{"compound": "cobalt sulfoantimonide", "space_group": "P213, no. 198", "method": "PBEsol, with the gap widened to HSE06's", "electronic part of the relative permittivity after widening the bandgap to that of HSE06": 20.4, "static dielectric constant ε_0 with a scissor correction to the HSE06 gap": 30.6}
{"compound": "LS2", "space_group": "Ccc2, no. 37", "method": "PBEsol, with the gap widened to HSE06's", "electronic part of the relative permittivity after widening the bandgap to that of HSE06": 2.3, "static dielectric constant ε_0 with a scissor correction to the HSE06 gap": 5.0}
{"compound": "CaHgO2", "space_group": "R-3m, no. 166", "method": "PBEsol, with the gap widened to HSE06's", "electronic part of the relative permittivity after widening the bandgap to that of HSE06": 3.8, "static dielectric constant ε_0 with a scissor correction to the HSE06 gap": 7.5}
{"compound": "MgZnTeSe", "space_group": "R3m", "system": "carriers: electrons", "method": "PBEsol, with the gap widened to HSE06's", "electronic part of the relative permittivity after widening the bandgap to that of HSE06": 5.8, "static dielectric constant ε_0 with a scissor correction to the HSE06 gap": 8.4}